{"compound": "Li4 Mg2 S7 Se1 Sn2", "space_group": "P1, triclinic", "method": "r2SCAN", "average distance between Se and its 4 nearest neighbours [Å]": 2.558}
{"compound": "Ba2 S3 Si1 Te1", "space_group": "Cc, monoclinic", "method": "LDA", "average electron effective mass [mₑ]": 0.98}
{"compound": "Al2 O3 (010) surface", "space_group": "C2/c, monoclinic", "system": "8.6 Å film", "method": "PBEsol", "IP [eV]": 7.08}
{"compound": "Ag1 Sc1 Sn1 (11-20) surface", "space_group": "P-6m2, hexagonal", "system": "9.3 Å film", "method": "vdW-DF2", "surface formation energy [J/m^2]": 0.70}
{"compound": "Al1 Ge2 La1 Ti1 (100) surface", "space_group": "I-4m2, tetragonal", "system": "6.1 Å film", "method": "PBEsol", "near-Fermi-level density of states (DOS, window half-width ≈ 0.2 eV) [states/eV per atom]": 0.910}
{"compound": "Hf3MnIr2", "space_group": "P4/mmm", "system": "neutral B interstitial, 24-atom cell", "method": "LDA", "near-Fermi-level density of states (DOS, window half-width ≈ 0.4 eV) [states/eV per atom]": 0.584}
{"compound": "Ag2 Au3 Ca1 Mg1", "space_group": "C2, monoclinic", "method": "HSE06", "near-Fermi-level density of states (DOS, window half-width ≈ 0.4 eV) [states/eV per atom]": 0.291, "alloy formation enthalpy from the I-4m2 parent compounds CaMgAg5 and CaMgAu5 [meV per atom]": -40.22}
{"compound": "Hf2 S5 Se3 Ta2", "space_group": "P3m1, trigonal", "method": "rVV10", "near-Fermi-level density of states (DOS, window half-width ≈ 0.4 eV) [states/eV per atom]": 0.366}
{"compound": "Al1 Ge2 O6 Ta1", "system": "Bi_Ge in a sheet, 1 in 6", "method": "PBEsol", "total magnetization of the cell [Bohr magnetons]": 1, "largest on-site spin moment [Bohr magnetons]": 0.179}
{"compound": "Si", "space_group": "P2221, orthorhombic", "system": "neutral V_Si (site 3 of 7), 72-atom cell", "method": "HISS", "remark": "doubtful", "calculated max. energy gap near E_F [eV]": 0.646, "calculated energy separation between the highest filled and lowest empty states [eV]": 0.646, "measured": "undoped Si (diamond structure, Fd-3m): band gap 1.12 eV"}
{"compound": "Al2 Ga1 N4 Y1", "space_group": "Pm, monoclinic", "system": "neutral V_N (next to 1 Al, 2 Ga and 1 Y), 32-atom cell, from the pure elements", "method": "r²SCAN+D3(BJ)-ATM", "E_form [eV]": 3.27}
{"compound": "Co2 Ni1 Rb2 S4 (110) surface", "space_group": "Fmmm, orthorhombic", "system": "4.9 Å film", "method": "vdW-DF2", "remark": "doubtful: it includes the strain energy of another functional's geometry", "surface formation energy [J/m^2]": 0.61}
{"compound": "Au2 Ga2 Sb1 (0001) surface", "space_group": "P63/mmc, hexagonal", "system": "12.8 Å film", "method": "r2SCAN", "E_vac − E_F [eV]": 4.33}
{"compound": "Ag2 Au2 Mg2 Sc1 Zr1", "space_group": "P-4m2, tetragonal", "system": "Na_Zr, 1 in 4", "method": "AM05", "near-Fermi-level density of states (DOS, window half-width ≈ 0.4 eV) [states/eV per atom]": 0.547}
{"compound": "Zr2TaTiO8", "space_group": "C222", "method": "SevenNet-l3i5 (machine-learned potential)", "ΔE_f [eV atom⁻¹]": -3.09}
{"compound": "Ca1 Mn1 Se3 Sr1", "space_group": "Cmcm, orthorhombic", "system": "Fe_Mn, 1 in 6", "method": "HSE06", "remark": "not the ground state", "calculated max. energy gap near E_F [eV]": 2.277, "calculated energy separation between the highest filled and lowest empty states [eV]": 2.277, "total magnetization of the cell [Bohr magnetons]": 29, "largest on-site spin moment [Bohr magnetons]": 4.411}
{"compound": "Al1 F5 H2 K2 O1", "space_group": "Cmcm, orthorhombic", "system": "Ga_Al, 1 in 4", "method": "HSE06", "calculated max. energy gap near E_F [eV]": 7.816, "calculated energy separation between the highest filled and lowest empty states [eV]": 7.816}
{"compound": "B1 Hf3 Se3", "space_group": "P21/m, monoclinic", "system": "neutral V_B, 28-atom cell", "method": "HSE06", "near-Fermi-level density of states (DOS, window half-width ≈ 0.4 eV) [states/eV per atom]": 0.205}
{"compound": "Pb2 Sr1 Te3", "space_group": "C2/m, monoclinic", "system": "Bi_Pb, 1 in 10", "method": "r2SCAN", "calculated max. energy gap near E_F [eV]": 1.208, "calculated energy separation between the highest filled and lowest empty states [eV]": 0.000}
{"compound": "half-Heusler TiNiSb (110) surface", "system": "10.4 Å film", "method": "PBEsol", "E_vac − E_F [eV]": 4.42}
{"compound": "In6N2AsPSb2", "space_group": "Cm", "method": "SCAN+rVV10", "near-Fermi-level density of states (DOS, window half-width ≈ 0.4 eV) [states/eV per atom]": 0.172}
{"compound": "Co1 Ge1 Sc2 Si1 (010) surface", "space_group": "C2/m, monoclinic", "system": "5.9 Å film", "method": "HSE06", "calculated E_gap [eV]": 0.00}
{"compound": "Ag3 Ba2 Mg1 Sn4", "space_group": "P-4m2, tetragonal", "method": "SG4", "near-Fermi-level density of states (DOS, window half-width ≈ 0.4 eV) [states/eV per atom]": 0.431}
{"compound": "Al1 In2 Zr3", "space_group": "P4/mmm, tetragonal", "method": "r2SCAN", "atomic volume [Å³ per atom]": 21.0}